Calculated properties

r²SCAN+SOC gives alpha-WB in I41/amd an electronic DOS in a window of about ±0.4 eV centered on the Fermi energy of 0.280 states/eV per atom.
PW91 predicts that the (10-10) surface of WN in P63mc (5.0 Å film) (remark: doubtful: it includes the strain energy of another functional's geometry) has an E_surf of 0.92 J/m².